{"formula": "Mo2CoB2", "sg": "Immm", "case": "r2SCAN structure, axes a < b < c", "xc": "PBEsol", "mean Fermi velocity [×10⁵ m/s]": 3.70}
{"formula": "Ni3In2S2", "sg": "R-3m, rhombohedral", "case": "DFT-r2SCAN optimised crystal structure", "xc": "r2SCAN", "mean Fermi velocity [×10⁵ m/s]": 4.21}
{"formula": "ZrRu3C", "sg": "Pm-3m", "case": "r2SCAN structure", "xc": "r2SCAN", "mean Fermi velocity [×10⁵ m/s]": 5.86}
{"formula": "Ti3Rh2In3", "sg": "P-62m, hexagonal", "case": "DFT-r2SCAN optimised crystal structure", "xc": "LAK", "mean Fermi velocity [×10⁵ m/s]": 3.36}
{"formula": "Hf2Au", "sg": "I4/mmm", "case": "r2SCAN structure", "xc": "PBEsol", "mean Fermi velocity [×10⁵ m/s]": 5.69}
{"formula": "La4Si4I3", "sg": "C2/m, monoclinic", "case": "r2SCAN-optimized geometry with lattice parameters b < c < a", "xc": "r2SCAN", "remark": "without dispersion, so weakly bound layers or chains may lie too far apart", "mean Fermi velocity [×10⁵ m/s]": 4.10}
{"formula": "CaHg3", "sg": "P63/mmc, hexagonal", "case": "DFT-r2SCAN optimised crystal structure", "xc": "LAK", "mean Fermi velocity [×10⁵ m/s]": 9.20}
{"formula": "V3CP", "sg": "Cmcm, orthorhombic", "case": "r2SCAN-relaxed structure, a < c < b", "xc": "LAK", "mean Fermi velocity [×10⁵ m/s]": 3.23}
{"formula": "La2Rh7", "sg": "R-3m, rhombohedral", "case": "DFT-r2SCAN optimised crystal structure", "xc": "r²SCAN+SOC", "mean Fermi velocity [×10⁵ m/s]": 3.02}
{"formula": "Li2CdPb", "sg": "Fm-3m", "case": "r2SCAN structure", "xc": "PBEsol", "mean Fermi velocity [×10⁵ m/s]": 10.9}
{"formula": "klockmannite CuSe", "sg": "P63/mmc", "case": "r2SCAN structure", "xc": "PBEsol", "mean Fermi velocity [×10⁵ m/s]": 5.27}
{"formula": "Ta3Ga2", "sg": "P4/mbm, tetragonal", "case": "DFT-r2SCAN optimised crystal structure", "xc": "r2SCAN", "mean Fermi velocity [×10⁵ m/s]": 5.89}